Q: What does r2SCAN give for monoclinic TaIrO₄ in C2/m, #12?
A: The formation energy from the elements is -1.97 eV/atom.